Calculated properties

## SrCa7Ta12O38 in R3, #146, (01-12)-oriented surface
r²SCAN results
surface formation energy: 1.05 J/m^2

## Ti7MoN8 in Fm-3m, #225, (100)-oriented surface
r2SCAN+rVV10 results
surface formation energy: 1.73 J/m^2

## RbAu3Se2 in P-3m1, #164, (0001)-oriented surface
r²SCAN results
remark: may be polar
surface formation energy: 0.40 J/m^2

## NbNi4 in Imma, #74, (103)-oriented surface, nonmagnetic calculation
r²SCAN results
surface formation energy: 2.48 J/m^2

## Sc2Zr in C2/m, #12, (001)-oriented surface
r²SCAN results
surface formation energy: 1.37 J/m^2

## LiScCuAl in F-43m, (331) surface
r²SCAN results
surface formation energy: 1.44 J/m^2

## Nb3B2 in P4/mbm, (211) surface
PBEsol results
surface formation energy: 3.29 J/m^2

## calcium tantalum oxynitride in Pna2_1, #33, (010)-oriented surface
r²SCAN results
surface formation energy: 1.38 J/m^2

## TbMn4Al8 in I4/mmm, #139, (100)-oriented surface
r²SCAN results
surface formation energy: 1.55 J/m^2

## InGa2As3 in Cc, #9, (101)-oriented surface
r²SCAN results
surface formation energy: 0.65 J/m^2

## C14 zirconium dialuminide in P6_3/mmc, #194, (11-21)-oriented surface
r²SCAN results
surface formation energy: 1.83 J/m^2

## MoAl31Bi16Sb16 in C2, #5, (30-1)-oriented surface
r2SCAN+rVV10 results
surface formation energy: 0.67 J/m^2

## C6O3N6 in P2_1, #4, (001)-oriented surface
r2SCAN+rVV10 results
surface formation energy: 0.14 J/m^2

## SrAlSiN3 in Cc, #9, (010)-oriented surface
r²SCAN results
surface formation energy: 1.49 J/m^2

## Mg2Pt3In in Cmmm, #65, (151)-oriented surface
r²SCAN results
surface formation energy: 1.36 J/m^2

## ErRhP in Pnma, #62, (001)-oriented surface
r²SCAN results
surface formation energy: 1.40 J/m^2

## CuIn2Ga2Sb2PTe2 in I-4m2, #119, (001)-oriented surface
r2SCAN+rVV10 results
remark: may be polar
surface formation energy: 1.00 J/m^2

## Hg2ZnTe3 in Imm2, #44, (132)-oriented surface
r2SCAN+rVV10 results
surface formation energy: 0.31 J/m^2

## TiW3 in Fm-3m, #225, (331)-oriented surface
r²SCAN results
surface formation energy: 3.25 J/m^2

## AgAlSeS in Cc, (010) surface
r²SCAN results
surface formation energy: 0.47 J/m^2

## HfZr3 in P6_3/mmc, #194, (10-11)-oriented surface
r²SCAN results
surface formation energy: 1.92 J/m^2

## Li3Sb17S27 in P1, #1, (10-1)-oriented surface
r2SCAN+rVV10 results
remark: perhaps lowered by a distortion
surface formation energy: 0.36 J/m^2

## kesterite-type CZTSe, (112)-oriented surface
r2SCAN+rVV10 results
surface formation energy: 0.58 J/m^2

## Heusler ScAu2Al, (211)-oriented surface
r2SCAN+rVV10 results
surface formation energy: 1.47 J/m^2